intermetallic CrCuAl (P4/nmm); HSE06; density of states within about 0.4 eV of the Fermi level 0.274 states/eV per atom
niobium vanadium selenide (NbV<sub>3</sub>Se<sub>10</sub>) (P1); r²SCAN; density of states within about 0.4 eV of the Fermi level 0.571 states/eV per atom; energy of mixing from Nb2Se5 and V2Se5 in the C2/c structure 130.0 meV/atom
Ta<sub>4</sub>Hf<sub>4</sub>SiGe<sub>3</sub> (Amm2); rMS-RPBEl; density of states within about 0.4 eV of the Fermi level 0.457 states/eV per atom
Y<sub>6</sub>CN<sub>2</sub>O<sub>3</sub> (C2/m); AM05; density of states within about 0.4 eV of the Fermi level 0.203 states/eV per atom
In<sub>3</sub>Ga<sub>5</sub>N<sub>6</sub>As<sub>2</sub> (P3m1); PBEsol; density of states within about 0.4 eV of the Fermi level 0.107 states/eV per atom
vanadium hafnium tungsten sulfide (V<sub>2</sub>HfWS<sub>8</sub>) (Pmm2); HSE06+D3(BJ); density of states within about 0.4 eV of the Fermi level 0.131 states/eV per atom; spin polarisation near the Fermi level 24.96 %; shear modulus (Hill average) 36.41 GPa; Young's modulus (Hill average) 90.58 GPa; largest spin moment on one atom 0.996 μB; Poisson's ratio (Hill average) 0.244
Ti5S4 (I4/m); optB86b-vdW+SOC; density of states within about 0.4 eV of the Fermi level 0.768 states/eV per atom
intermetallic Ni<sub>8</sub>AgAu (P2/m); LDA; density of states within about 0.4 eV of the Fermi level 1.509 states/eV per atom; spin polarisation near the Fermi level -57.06 %; largest spin moment on one atom 0.629 μB